First-principles data

methylated amorphous SiO2 (a model of SiOCH), with 2.8 Si-CH3 and 1.4 OH per nm², diethyl sulfide adsorbed, 1.45 nm² cell; ωB97M-V//r2SCAN+rVV10 (remark: not checked against measurements; one patch of a glass that a learned potential made; the slab may have a lower form); molecular E_ads, negative for exothermic adsorption -0.75 eV